First-principles data

revTPSS predicts that B2 RuAl (Pm-3m) (-2.4% biaxial strain in the (001) plane) has a lowest zone-centre optic mode frequency (negative when imaginary) of 338.4 1/cm. r2SCAN meta-GGA gives SnZrO3 (R3m) (+1% biaxial strain in the (0001) plane, other dimensions held) a lowest zone-centre optic mode frequency (negative when imaginary) of 147.9 1/cm, an average electronic part of the relative permittivity of 5.298, a directionally averaged long-wavelength refractive index of 2.302 and a birefringence Δn (n_e − n_o) of -0.114.